Crystal; Space group; System; Method; Remark; Net spin on the atom (in its Voronoi cell) [electrons]
monoclinic HfO2; P21/c; Sn on Hf's site next to Sr on Hf's site, charge -1, spin 1/2, about C1 symmetry, nucleus: Sr with 7 O at 2.27 to 2.52 Å, part of the defect, 4.45 Å from the atom with the most spin; r2SCAN on HSE06 geometries; this charge is never the stable one; 0.012
3C-SiC; F-43m; Pt on Si's site, 3C polytype, charge +1, spin 1/2, about C1 symmetry, nucleus: Si with 4 C at 1.88 Å, 3.1 Å from the atom with the most spin; r2SCAN on HSE06 geometries; -; 0.006